Compound	Space group	Functional	C44 [GPa]	Poisson's ratio (Hill)	Polycrystalline P-wave velocity [km s⁻¹]	Transverse acoustic velocity v_T in polycrystalline form [km s⁻¹]	Debye temperature from elastic constants [K]
intermetallic Hf2VAl	P4/mmm, tetragonal	SevenNet-l3i5 (machine-learned potential)	42.69	0.375	4.229	1.891	242.0